Calculated properties

- Pbcn HfO$_{2}$ (111) slab in vacuum (5 cation layers), 4.9 x 5.7 x 5.2 Å reference cell for hkl, uncovered surfaces: r2SCAN on r2SCAN+rVV10 geometries (remark: not checked against measurements) E$_{surf}$ (mean of both faces) 1.49 J m-2, energy above the bulk monoclinic (P21/c) polymorph 539.5 meV per cation, parent bulk phase energy with the monoclinic (P21/c) bulk set to zero 92.7 meV per cation, magnitude of the vacuum-level offset between the two faces 0.00 eV
- unsupported 6-cation-layer ZrO$_{2}$ (100) slab cleaved from the monoclinic P21/c phase, after adsorption of 1 HF per 28 Å² on each of the two surfaces: LDA on r2SCAN+rVV10 geometries (remark: not checked against measurements) E$_{surf}$ (mean of both faces, relative to the crystal and free HF at 0 K) 0.42 J m-2, total energy referenced to the bulk monoclinic (P21/c) crystal and isolated HF molecules at T = 0 K 120.4 meV per cation, ΔE$_{ads}$ per HF vs. the bare slab (exothermic if negative) -2.420 eV
- a free-standing (210) film of 12 cation layers cut from antipolar orthorhombic (Pbca) Hf0.5Zr0.5O2, indexed on a 10.0 × 5.2 × 5.1 Å cell, Hf and Zr in alternate planes, bare: r2SCAN on r2SCAN+rVV10 geometries (remark: not checked against measurements) E$_{surf}$ (mean of both faces) 1.72 J m-2, energy above the bulk monoclinic (P21/c) polymorph 369.4 meV per cation, parent bulk phase energy with the monoclinic (P21/c) bulk set to zero 41.3 meV per cation, magnitude of the vacuum-level offset between the two faces 0.19 eV